DFT results

GaN, Mg-Ca pair (Mg_Ga–Ca_Ga), charge -1, spin 1/2, about Cs symmetry, nucleus: Ga with 4 N at 1.93 to 1.95 Å, 4.65 Å from the atom with the most spin, mean of 2 alike by DD-PBE0 on HSE06 geometries => quadrupole coupling eQVzz/h of ⁶⁹Ga -3.62 MHz, net spin on the atom (in its Voronoi cell) 0.003 electrons
beta-Ga2O3, O-Hf pair (O_i–Hf_Ga), charge 0, spin 1/2, on the Ga site with 6 O at a mean 2.00 Å, about C1 symmetry, nucleus: Ga with 4 O at 1.83 to 1.89 Å, 2.37 Å from the atom with the most spin by DFT-HSE06 (remark: this charge is never the stable one) => quadrupole coupling eQVzz/h of ⁶⁹Ga 26.9 MHz, field-gradient asymmetry η 0.30, net spin on the atom (in its Voronoi cell) -0.006 electrons, net s spin on the atom (in its PAW sphere) -0.002 electrons, net p spin on the atom (in its PAW sphere) -0.004 electrons